Computed values

compound & symmetry & case & method & remark & result \\
\hline
the gas-phase dissociative electron attachment e⁻ + SiCl2I2 → SiClI2 + Cl⁻ & - & - & PBE0-D3(BJ)//ωB97X-D3(BJ) & not checked against measurements & thermochemical threshold energy at 0 K 0.78 eV \\
partially Cl-substituted Si(111):H (one H per top Si atom, 0.9 H nm⁻² exchanged for Cl) & - & reaction H(surface) + HCl(g) → Cl(surface) + H2(g), 1.15 nm² cell & HSE06//r²SCAN+rVV10 & r2SCAN+rVV10 missed its lab check on metals & mean reaction energy (from zero up to this coverage) -0.67 eV \\
GaAs & F$\bar{4}$3m, cubic & magnesium on the gallium sublattice at the Ga-core Lomer dislocation, Burgers vector 1/2⟨110⟩, line along ⟨110⟩, glide plane (001), core structure: 5/7 ring, one defect per 16.0 Å of line & r2SCAN & this method missed its lab check in Si; includes the potential of a charged line, which depends on the cell; the crystal between the cell's cores is strongly sheared & binding energy to the dislocation (positive if they attract, Fermi level 0.24 eV above the valence band) 0.41 eV; binding energy to the dislocation (positive if they attract, Fermi level 0.37 eV above the valence band) 0.41 eV \\
single gas-phase pair of neutral Fe and Ni atoms & - & lowest electronic state found, spin-unrestricted & scalar-relativistic Hartree-Fock & unlike r2SCAN's & net number of unpaired spins (1.8 Å apart) 6; net number of unpaired spins (2 Å apart) 6 \\